Calculated properties

Within DFT (PBEsol), HfNb₂Si₂C₅ (space group P3m1, no. 156) (remark: without LO-TO splitting) is found to have a maximum zone-center phonon frequency (no LO-TO splitting) of 770 cm^-1.
Within DFT (r2SCAN), CaYCuAg (space group F4̄3m, no. 216) (on the lattice of CaYAuAg) is found to have an electronic density of states near the Fermi level (within about 0.2 eV) of 0.712 states/eV per atom, a Fermi velocity averaged over the Fermi surface of 5.596 10⁵ m/s, a direction-averaged Drude plasma frequency of 5.515 eV and a product of resistivity and electron mean free path, averaged over directions of 9.890 10⁻¹⁶ Ω m².